Task: estimate the DFT-HSE06 result for Sn on Si's site next to a vacancy of O in α-quartz SiO2 (P3221) (charge +1, spin 1/2, about C1 symmetry, nucleus: O with 1 Si at 1.60 Å and 1 Sn at 1.95 Å, 1.95 Å from the atom with the most spin) (remark: this charge is never the stable one).
Answer: ¹⁷O isotropic hyperfine coupling constant -24.3 MHz, anisotropic ¹⁷O hyperfine coupling constant b (A∥ = a + 2b) -21.7 MHz, e²qQ/h for ¹⁷O -5.38 MHz, η_EFG 0.75, integrated spin magnetization in the atom's Voronoi volume 0.120 electrons and local s-channel spin population (PAW-sphere projection) 0.004 electrons

Q: What does DD-PBE0 on HSE06 geometries give for Se(O) in InGaZnO₄ (IGZO) (P2/m) (Ga and Zn ordered in rows, charge +3, spin 1/2, on the O site with 1 Ga and 3 In at a mean 2.15 Å, about C1 symmetry, nucleus: O with 1 Se at 1.84 Å, 1 Ga at 1.93 Å and 1 Zn at 2.11 Å, 1.84 Å from the atom with the most spin) (remark: this charge is never the stable one)?
A: The ¹⁷O isotropic hyperfine coupling constant is -2.75 MHz, the anisotropic ¹⁷O hyperfine coupling constant b (A∥ = a + 2b) is -7.70 MHz, the e²qQ/h for ¹⁷O is -7.38 MHz and the integrated spin magnetization in the atom's Voronoi volume is 0.036 electrons.

Q: What does DFT-HSE06 give for N on O's site next to interstitial H in wurtzite ZnO (P63mc) (charge +1, spin 1/2, about Cs symmetry, nucleus: O with 4 Zn at 1.96 to 1.98 Å, 3.22 Å from the atom with the most spin, mean of 2 alike)?
A: The ¹⁷O isotropic hyperfine coupling constant is -4.34 MHz, the anisotropic ¹⁷O hyperfine coupling constant b (A∥ = a + 2b) is -3.75 MHz, the e²qQ/h for ¹⁷O is -0.43 MHz, the η_EFG is 0.02, the integrated spin magnetization in the atom's Voronoi volume is 0.020 electrons and the local s-channel spin population (PAW-sphere projection) is 0.001 electrons.

Q: What does DD-PBE0 on HSE06 geometries give for a vacancy of Mg next to interstitial H in MgO (Fm-3m) (charge 0, spin 1/2, about C4v symmetry, nucleus: O with 6 Mg at 2.08 to 2.15 Å, 2.94 Å from the atom with the most spin, mean of 4 alike) (remark: HSE06, which gave the structure, may spread the hole too far)?
A: The ¹⁷O isotropic hyperfine coupling constant is -2.57 MHz, the anisotropic ¹⁷O hyperfine coupling constant b (A∥ = a + 2b) is -4.23 MHz, the e²qQ/h for ¹⁷O is -0.66 MHz and the integrated spin magnetization in the atom's Voronoi volume is 0.022 electrons.